Calculated properties

[DFT (PBEsol)] rutile TiO2–HfO2 with (001) superlattice ordering, 2/2 cation-plane stacking, stress-free, I-4 symmetry, parent rutile axes (a ≤ b) (remark: the same calculation in PBEsol on the r2SCAN+rVV10 structure missed its lab check; functionals give different space groups): optical dielectric constant along the a axis = 5.74, high-frequency relative permittivity ε_∞ in the b direction = 5.74, optical permittivity ε_∞ along c = 6.53
[DFT-LDA] perovskite SrTiO3 with 1 Ti replaced by Zr in a supercell of 4 formula units, (001)-oriented film under +2% biaxial strain, space group P1, pseudocubic setting with a ≤ b (remark: the same calculation in PBEsol on the r2SCAN+rVV10 structure missed its lab check; for one orientation of the dopants): optical dielectric constant along the a axis = 5.42, high-frequency relative permittivity ε_∞ in the b direction = 5.41, optical permittivity ε_∞ along c = 5.62
[PBEsol on r2SCAN+rVV10 geometries] Ca2HfO4 (Ruddlesden-Popper), (001) film under 0% biaxial strain, Pbca, axes of the ideal Ruddlesden-Popper cell with a ≤ b (remark: this method missed its lab check): optical dielectric constant along the a axis = 4.06, high-frequency relative permittivity ε_∞ in the b direction = 4.06, optical permittivity ε_∞ along c = 4.00
[PBEsol on r2SCAN+rVV10 geometries] perovskite SrTiO3 with 1 Ga and 1 Ta both substituting for Ti per 4 formula units, lowest-energy configuration found, zero stress, space group P4, pseudocubic axes with a ≤ b ≤ c (remark: this method missed its lab check): optical dielectric constant along the a axis = 5.33, high-frequency relative permittivity ε_∞ in the b direction = 5.33, optical permittivity ε_∞ along c = 5.37
[DFT (PBEsol)] anatase TiO2 co-doped with 1 In and 1 Ta on Ti sites per 8 formula units, energetically preferred among sampled configurations, mechanically free, P2 structure, axes a ≤ b of the anatase parent cell (remark: the same calculation in PBEsol on the r2SCAN+rVV10 structure missed its lab check; its symmetry isn't settled): optical dielectric constant along the a axis = 6.23, high-frequency relative permittivity ε_∞ in the b direction = 6.23, optical permittivity ε_∞ along c = 5.68
[DFT (PBEsol)] perovskite phase of BaZrO3, biaxially strained (001) film, ε = 0%, space group C2/m, pseudo-cubic frame with a ≤ b (remark: the same calculation in PBEsol on the r2SCAN+rVV10 structure missed its lab check; its symmetry isn't settled): optical dielectric constant along the a axis = 4.93, high-frequency relative permittivity ε_∞ in the b direction = 4.93, optical permittivity ε_∞ along c = 4.97
[DFT-LDA] perovskite phase of BaSnO3, R-3c film in (111) orientation, strained 0% along both in-plane directions, a ≤ b ≤ c in the pseudocubic basis (remark: the same calculation in PBEsol on the r2SCAN+rVV10 structure missed its lab check; its symmetry isn't settled): optical dielectric constant along the a axis = 4.78, high-frequency relative permittivity ε_∞ in the b direction = 4.78, optical permittivity ε_∞ along c = 4.78
[DFT-LDA] TiO2 in the rutile structure, (110) thin film with 25% of the strain needed to lattice-match IrO2, P42/mnm structure, referred to ideal rutile axes a ≤ b (remark: the same calculation in PBEsol on the r2SCAN+rVV10 structure missed its lab check): optical dielectric constant along the a axis = 7.61, high-frequency relative permittivity ε_∞ in the b direction = 7.61, optical permittivity ε_∞ along c = 8.91
[DFT (PBEsol)] anatase TiO2, (001) film strained 50% of the way to the lattice of LaNiO3, space group I41/amd, the ideal anatase cell's axes a ≤ b (remark: the same calculation in PBEsol on the r2SCAN+rVV10 structure missed its lab check): optical dielectric constant along the a axis = 6.87, high-frequency relative permittivity ε_∞ in the b direction = 6.87, optical permittivity ε_∞ along c = 6.30
[DFT-LDA] rutile TiO2 with 1 Ti replaced by Y and 1 O by F in a supercell of 16 formula units, most stable ordering identified (Cm), optimized at zero stress, undistorted rutile axes labeled so that a ≤ b (remark: the same calculation in PBEsol on the r2SCAN+rVV10 structure missed its lab check; the rutile cell can't hold a distortion that may lower it): optical dielectric constant along the a axis = 6.96, high-frequency relative permittivity ε_∞ in the b direction = 6.96, optical permittivity ε_∞ along c = 8.23
[DFT-LDA] TiO2 in the rutile structure, (001) thin film at an equibiaxial strain of +0.5%, P42/mnm phase, axes of the rutile prototype with a ≤ b (remark: the same calculation in PBEsol on the r2SCAN+rVV10 structure missed its lab check): optical dielectric constant along the a axis = 7.38, high-frequency relative permittivity ε_∞ in the b direction = 7.38, optical permittivity ε_∞ along c = 8.91
[DFT (PBEsol)] (Y, V) co-doped rutile TiO2 with 1 Y and 1 V on Ti sites in 8 formula units, most stable ordering identified (Cm), optimized at zero stress, undistorted rutile axes labeled so that a ≤ b (remark: the same calculation in PBEsol on the r2SCAN+rVV10 structure missed its lab check; functionals give different forms of the rutile cell): optical dielectric constant along the a axis = 6.15, high-frequency relative permittivity ε_∞ in the b direction = 6.15, optical permittivity ε_∞ along c = 6.92
[DFT-LDA] Ruddlesden-Popper Sr4Ti3O10, (001) film at -3% biaxial strain, space group Cmce, the ideal Ruddlesden-Popper cell's axes a ≤ b (remark: the same calculation in PBEsol on the r2SCAN+rVV10 structure missed its lab check; the Ruddlesden-Popper cell can't hold tilts that may lower it): optical dielectric constant along the a axis = 5.85, high-frequency relative permittivity ε_∞ in the b direction = 5.85, optical permittivity ε_∞ along c = 5.45
[DFT (PBEsol)] perovskite SrTiO3 with 2 Gd substituting for Sr and 1 Sr vacancy per 8 formula units, lowest arrangement found, stress-free, space group Pmm2, pseudocubic axes a ≤ b ≤ c (remark: the same calculation in PBEsol on the r2SCAN+rVV10 structure missed its lab check): optical dielectric constant along the a axis = 6.06, high-frequency relative permittivity ε_∞ in the b direction = 6.08, optical permittivity ε_∞ along c = 5.21
[DFT-LDA] a (001) superlattice of rutile TiO2 and ZrO2, 3 and 3 cation planes in turn, stress-free, space group Amm2, the ideal rutile cell's axes a ≤ b (remark: the same calculation in PBEsol on the r2SCAN+rVV10 structure missed its lab check): optical dielectric constant along the a axis = 5.96, high-frequency relative permittivity ε_∞ in the b direction = 5.96, optical permittivity ε_∞ along c = 6.78
[PBEsol on r2SCAN+rVV10 geometries] (N, F) co-doped rutile TiO2 with 1 N and 1 F on O sites in 8 formula units, most stable ordering identified (Cm), optimized at zero stress, undistorted rutile axes labeled so that a ≤ b (remark: this method missed its lab check): optical dielectric constant along the a axis = 7.13, high-frequency relative permittivity ε_∞ in the b direction = 7.13, optical permittivity ε_∞ along c = 8.24